DFT results

[r²SCAN] MnMoAs2 (P21/m, #11): magnetic moment = 0.00 μB per atom
[r2SCAN+U+rVV10] K6Na2MnW6O24·12H2O (R-3m, #166) (remark: the magnetic order is undecided): maximum on-site magnetic moment = 2.72 μ_B, spontaneous magnetization = 0.04 T, lowest energy among non-FM spin configurations, referenced to FM = 0.0 meV per magnetic atom
[r2SCAN+rVV10] Ba2NF (R-3m): B0 = 56 GPa
[r²SCAN] Cr5Ga (P-3m1), (01-11) surface: surface energy γ = 2.40 J/m2